First-principles data

Crystal; Space group; Case; Functional; Remark; Result; measured
Si4CGe3; P-4m2; tin atom occupying a germanium lattice site (Sn_Ge) (site 1 of 2), on 1 of 12 sublattice sites; GGA-PBEsol; -; density of states within about 0.4 eV of the Fermi level 0.145 states/eV per atom; -
Zr8Ga4CN3; P-3m1; neutral nitrogen vacancy (V_N) (site 2 of 2), 48-atom simulation cell; TASK; -; density of states within about 0.4 eV of the Fermi level 0.359 states/eV per atom; -
CaCdC2O6; R-3; -; SCAN+rVV10; -; "calculated widest gap near the Fermi level 4.137 eV; calculated gap between filled and empty levels 4.137 eV"; -
Ca3N2; C2/m; (100) surface, 12.1 Å film; PBEsol+D3(BJ); -; calculated band gap 0.7 eV; bulk Ca3N2 (α, anti-bixbyite, Ia-3): band gap 1.55 eV
CaPd4Ga2Al (10-10) surface; R-3m; 6.2-Å-thick slab; GGA-PBEsol; -; surface energy 1.4 J/m2; -
Ba3Sr4O7; Immm; sulfur atom occupying an oxygen lattice site (S_O) (site 4 of 4), on 1 of 14 sublattice sites; HSE; -; substitution energy 1.6 eV; -
Cr2GaSe4; Fd-3m; neutral antisite gallium on the selenium sublattice (Ga_Se), 28 atoms per supercell, pure elements as reference; vdW-DF2; doubtful: it includes the strain energy of another functional's geometry; defect formation energy 2.0 eV; -
magnesium peroxide; Pa-3; barium atom occupying a magnesium lattice site (Ba_Mg), on 1 of 16 sublattice sites; OFR2; -; substitution energy 1.6 eV; -
BaCa2Br6; P-31m; neutral bromine vacancy (V_Br), 27 atoms per supercell, pure elements as reference; r²SCAN; -; defect formation energy 4.5 eV; -
Bi3AsS3; P2_1/m; neutral bismuth vacancy (V_Bi) (next to 1 As and 6 S), 28 atoms per supercell, pure elements as reference; LDA; -; defect formation energy 3.9 eV; -
Ti2TeSe6; C2/m; sheet, 3 layers; HSE12; -; calculated band gap 0.8 eV; -
ScZrRuIn; P4mm; niobium atom occupying a scandium lattice site (Nb_Sc), on 1 of 8 sublattice sites; r²SCAN; -; substitution energy 1.7 eV; -
K4Ag2SbBi; Amm2; neutral bismuth vacancy (V_Bi), 32-atom simulation cell; AM05; doubtful: the moment doesn't fit the electron count, so bands are partly filled on this k-mesh; "net spin moment of the cell 0.749 μB; largest spin moment on one atom 0.017 μB"; -
Ga2Al3PAs4; R3m; Be substituting for Al (site 2 of 3), 1 in 21; r²SCAN+SOC; doubtful: it includes the strain energy of another functional's geometry; substitution energy 1.4 eV; -
Zr3Mn3Ge2Si; P-62m; -; MACE-MPA-0 (machine-learned potential); -; volume 16 Å³/atom; -
Ta2W3C5; P-6m2; neutral carbon vacancy (V_C) (next to 6 Ta), 40-atom simulation cell; r²SCAN; -; "mean outward shift of the defect site's first shell of neighbours 0.051 Å; largest shift of a host atom 0.051 Å"; -